First-principles data

tetragonal W5Si3 (space group I4/mcm, tetragonal), W5Si3-type, (110)[001] shear, other stress components relaxed; DFT-r2SCAN; relative volume change at 21% shear strain 2.4 %; relative volume change at 24.5% shear strain 3.1 %; relative volume change at 25.5% shear strain 3.4 %; relative volume change at 26.2% shear strain 3.5 %; relative volume change at 27.1% shear strain 3.8 %; relative volume change at 28% shear strain 4.9 %
hexagonal WC (space group P-6m2, hexagonal), WC prototype, tensile loading in the [0001] direction at fixed hydrostatic pressure P = 8 GPa, other stresses relaxed, stress and strain referenced to equilibrium at P; DFT-r2SCAN; dilatation at 1% applied strain in tension 0.6 %; dilatation at 2.5% applied strain in tension 1.6 %; dilatation at 5% applied strain in tension 3.2 %; dilatation at 7.5% applied strain in tension 4.9 %; dilatation at 10% applied strain in tension 6.5 %; dilatation at 12.5% applied strain in tension 8.2 %
TiN (space group Fm-3m, cubic), ordered alloy with Fe on 1 of 8 Ti sites, neutral Ti7FeN8 cell of symmetry Fm-3m, in tension along [100], other stresses relaxed; DFT-r2SCAN; dilatation at 1% applied strain in tension 0.6 %; dilatation at 2.5% applied strain in tension 1.5 %; dilatation at 5% applied strain in tension 3.1 %; dilatation at 7.5% applied strain in tension 4.8 %; dilatation at 10% applied strain in tension 6.5 %; dilatation at 12.5% applied strain in tension 8.2 %
orthorhombic PdSi (space group Pnma, orthorhombic), MnP-type, b < a < c, (001)[010] shear, all other stress components relaxed; DFT-r2SCAN; relative volume change at 1.4% shear strain 0.0 %; relative volume change at 3.5% shear strain 0.1 %; relative volume change at 7% shear strain 0.2 %; relative volume change at 10.5% shear strain 0.4 %
Cu (space group Fm-3m, cubic), ordered alloy with Mg on 1 of 16 Cu sites, neutral Cu15Mg cell of space group Im-3m, uniaxial tension along [110], other stress components relaxed; DFT-r2SCAN; dilatation at 8.1% applied strain in tension 1.5 %; dilatation at 8.8% applied strain in tension 1.5 %; dilatation at 10% applied strain in tension 1.3 %
cubic RhAl (space group Pm-3m, cubic), fully relaxed (110)[001] shear deformation; DFT-r2SCAN (remark: past the first instability in r2SCAN); relative volume change at 21% shear strain 2.9 %; relative volume change at 24.5% shear strain 3.8 %; relative volume change at 28% shear strain 4.7 %; relative volume change at 31.5% shear strain 5.6 %; relative volume change at 35% shear strain 6.6 %
monoclinic ZrO2 (space group P21/c, monoclinic), baddeleyite-type, a < b < c setting, β = 99°, relaxed (pure) shear on the (110)[00-1] slip system; DFT-r2SCAN; relative volume change at 1.4% shear strain 0.1 %; relative volume change at 3.5% shear strain 0.3 %; relative volume change at 7% shear strain 0.6 %; relative volume change at 8.8% shear strain 0.9 %; relative volume change at 10.5% shear strain 1.3 %; relative volume change at 11% shear strain 1.4 %